bare RuAl(110), surface Ru atom (bonded to 6 Al and 4 Ru, and to 2 C and Ru of the adsorbate; 0.3 Å above the adsorbate-free surface's top heavy atom; one of 2 alike) beside intact adsorbed (2,4-dimethylpentadienyl)(ethylcyclopentadienyl)ruthenium, coverage 1.00 per nm² / r2SCAN on r2SCAN+rVV10 geometries (remark: partly dissociated, with a bond stretched by over 18%) / net Bader charge of the ruthenium atom in the ground state -1.12 e / Ru Bader charge (core-hole state, incl. hole charge) -1.09 e / spread of the Ru 3d5/2 initial-state shifts across like atoms (highest minus lowest) 0.09 eV
0.25 ML O(hcp)/Ru(0001)-(2×2), surface Ru atom (bonded to O and 9 Ru, and to O of the adsorbate; 1.1 Å below the adsorbate-free surface's top heavy atom; one of 2 alike) beside intact adsorbed HCHO, surface coverage 0.99 nm⁻² / r2SCAN on r2SCAN+rVV10 geometries / net Bader charge of the ruthenium atom in the ground state 0.41 e / Ru Bader charge (core-hole state, incl. hole charge) 0.09 e
Ru_i in amorphous Si₃N₄, total charge +1, sample mean over the set of cells / r²SCAN (remark: a learned potential made the glass) / Bader charge of Ru at the transition state of migration 0.31 e / total magnetisation at the diffusion saddle point 1 μB / shortest interatomic distance to Ru at the migration transition state 2.00 Å / E_strain(TS) of the amorphous host, migration 2.61 eV
Cu (Fm-3m), Ru on Cu's site, 108-site supercell / r²SCAN / Ru Bader charge -0.26 e / minimum Ru-Cu distance 2.56 Å / offset Δr(Ru) from the lattice site 0.00 Å / coordination number of Ru 12 / relaxation volume ΔV_rel 3.2 Å3 / isotropic part of the elastic dipole tensor 3.3 eV
one Ru atom on free-standing monolayer 1H-MoS2 with two S vacancies, one in each face and as close as they can be, at 2% biaxial tension, where it lands / r2SCAN+rVV10 / net Bader charge of Ru 0.06 e / Hirshfeld atomic spin moment, Ru 1.88 μB / net spin moment 2 μB / minimum Ru–Mo distance 2.56 Å
Ir(111) surface with a 1/4 ML (2×2) oxygen overlayer in fcc hollow sites, Ru atom (in C5H5Ru; bonded to 5 C, and to O and 3 Ir of the surface) of the adsorbed product of the step RuCp2 → Ru(C5H5)* + C5H5*, surface coverage 0.98 nm⁻² / r2SCAN on r2SCAN+rVV10 geometries (remark: the product may have lower forms) / net Bader charge of the ruthenium atom in the ground state 0.69 e / Ru Bader charge (core-hole state, incl. hole charge) 0.36 e / core-hole-induced increase in the adsorbate's Bader electron count (overestimates CT) 1.15
Ru_i in amorphous Zn₂SiO₄, q = 0, average of the lowest-energy sites of the cells / r²SCAN (remark: a learned potential made the glass) / net Bader charge of Ru 0.52 e / net spin moment 0 μB
Ru_i in amorphous GeSe₂, q = +1, average of the lowest-energy sites of the cells / r²SCAN (remark: a learned potential made the glass; the guest binds to a flaw of the glass in some cells; an electronic state is unsure) / net Bader charge of Ru 0.31 e / net spin moment 1 μB
Si₀.₅Ge₀.₅(100)(2×1) surface with one hydrogen atom bonded to each end of every dimer, Ru atom (in C12H15Ru; bonded to H and 7 C, and to Si of the surface) of reacted (benzene)(1,3-cyclohexadiene)ruthenium (turned into C12H15Ru (with H from the slab, on Si)), surface coverage 0.82 nm⁻² / r2SCAN on r2SCAN+rVV10 geometries (remark: one random arrangement of the alloy; other products may be lower) / net Bader charge of the ruthenium atom in the ground state 0.22 e / Ru Bader charge (core-hole state, incl. hole charge) -0.05 e / core-hole-induced increase in the adsorbate's Bader electron count (overestimates CT) 0.41